Formula & Case & Method & Remark & Lower limit of log10 of the uptake rate on TiN(100) over that on Si$_3$N$_4$ at 150 °C & Upper limit of log10 of the uptake rate on TiN(100) over that on Si$_3$N$_4$ at 150 °C \\
\hline
clean TiN(100) vs. amorphous Si$_3$N$_4$ (4.3 NH$_2$/nm², 4.3 NH/nm²) & initial uptake of RuO4 after the inhibitor pivalic acid (100 Pa; a full layer wherever it stays), precursor at 10 Pa & transition-state theory on optB88-vdW//r²SCAN+rVV10 (no better than guessing on published processes) & r2SCAN+rVV10 missed its lab check on sticking probabilities; first steps on ideal surfaces, not a film's selectivity; one patch of a glass that a learned potential made; the limits are for a further step that takes 1 s or no time; the slab has a lower form; this approach missed its lab check on selectivity; uptake on Si3N4 is rough; uptake on TiN(100) is rough & 2.8 & 13.8 \\